Calculations on C diffusion along the Σ5 (001) twist grain boundary in fcc Rh with GGA-PBEsol (remark: the same calculation in r2SCAN missed its lab check) yield a segregation energy, E_seg, with respect to the most stable bulk site in Rh (negative for attraction) of -0.63 eV.
Calculations on C diffusion along the coincidence interface of Rh(111) with β-Si3N4(0001) (commensurate 25:3 interface supercell, rotated 30°, Si3N4 strained 2%/2%) with GGA-PBEsol (remark: the same calculation in r2SCAN missed its lab check; an idealized interface) yield a segregation energy, E_seg, with respect to the most stable bulk site in Rh (negative for attraction) of -0.86 eV.